DFT results

Formula  Case  Functional  Remark  Result
proton bonded to O at the 180° domain wall on (010) in polar orthorhombic (Pca2₁) HfO₂  tetragonal mode preserved across the wall, polar layers in registry, charge state +1, defect at (0.25, 0.75, 0.25) in the nonpolar parent cell, 3-fold coordinated O site, one defect per 53 Å² of wall, wall motion with O remaining inside its cation tetrahedron  HSE06 on r²SCAN+rVV10 geometries  not checked against measurements  barrier to domain-wall motion in the defect-free reference, same wall area 0.254 eV
Ti(CH3NCH2) adsorbed on N/Ti-terminated TiN(100)  -  rev-vdW-DF2  this method missed its lab check  E_f (vs. Ti(s), CH₄(g), NH₃(g), H₂(g)) 2.55 eV